## Ta2Pd2GaAl [P-4m2]
HSE06, of the electrons alone, at long wavelengths results
double refraction: 0.013
RI: 4.750

## NbO2I [Pnma]
r²SCAN, of the electrons alone, at long wavelengths results
double refraction: 0.226
RI: 2.518

## kalsilite KAlSiO4 [P31c]
r²SCAN, of the electrons alone, at long wavelengths results
double refraction: 0.003
RI: 1.540
observed: KAlSiO4 (kaliophilite): size of the birefringence = 0.005 (single crystal, at 589 nm), refractive index = 1.532 (at 589 nm, single tabulated index)

## Pt3P2S8 [P-3m1]
r²SCAN, of the electrons alone, at long wavelengths results
double refraction: 0.004
RI: 2.442

## K2Mg(SeO3)2 [R-3m]
HSE06, of the electrons alone, at long wavelengths results
double refraction: 0.136
RI: 1.657

## Pb3SnTe4 [R-3m]
r²SCAN, of the electrons alone, at long wavelengths results
double refraction: 0.017
RI: 5.264

## K3SiF7 [P4/mbm]
r²SCAN, of the electrons alone, at long wavelengths results
double refraction: 0.007
RI: 1.398

## elpasolite Cs2NaBiF6
HSE06, of the electrons alone, at long wavelengths results
double refraction: 0.000
RI: 1.516

## Bi4Cd2O7I2 [P2_1]
r²SCAN, of the electrons alone, at long wavelengths results
double refraction: 0.107
RI: 2.311

## bismuth tungstate [Fmm2]
HSE06, of the electrons alone, at long wavelengths results
double refraction: 0.044
RI: 2.250

## calcium azide [Fddd]
r²SCAN, of the electrons alone, at long wavelengths results
double refraction: 0.389
RI: 1.746

## TaO2(ClO2) [C2]
r²SCAN, of the electrons alone, at long wavelengths results
double refraction: 0.266
RI: 2.038

## K3BiF6 [Fm-3m]
HSE06, of the electrons alone, at long wavelengths results
double refraction: 0.000
RI: 1.410

## B1 lithium chloride
r²SCAN, of the electrons alone, at long wavelengths results
double refraction: 0.000
RI: 1.690
observed: refractive index = 1.662 (NaCl type, at 589 nm, 291 K)

## Lu2S2BrCl [Pmm2]
r²SCAN, of the electrons alone results
double refraction: 0.308
RI: 2.069

## Ba2HfWO7 [Ama2]
r²SCAN, of the electrons alone, at long wavelengths results
double refraction: 0.077
RI: 2.081

## CsAlS2 [C2/c]
r²SCAN, of the electrons alone, at long wavelengths results
double refraction: 0.136
RI: 1.833

## CuGe2P3 [Cc]
r²SCAN, of the electrons alone, at long wavelengths results
double refraction: 0.184
RI: 3.961

## thallium antimony sulfide [C2/c]
r²SCAN, of the electrons alone, at long wavelengths results
double refraction: 0.655
RI: 3.027

## Ba2BeF6 [Fm-3m]
HSE06, of the electrons alone, at long wavelengths results
double refraction: 0.000
RI: 1.550

## alpha-germanium monosulfide
r²SCAN, of the electrons alone, at long wavelengths results
double refraction: 0.127
RI: 3.261
observed: refractive index = 3.267 (at 589 nm)

## Ba4OI6 [P6_3mc]
r²SCAN, of the electrons alone, at long wavelengths results
double refraction: 0.007
RI: 1.961

## potassium dichloroiodate [P4/mmm]
r²SCAN, of the electrons alone, at long wavelengths results
double refraction: 0.765
RI: 1.824

## Na3AuS2 [R-3c]
r²SCAN, of the electrons alone, at long wavelengths results
double refraction: 0.396
RI: 2.010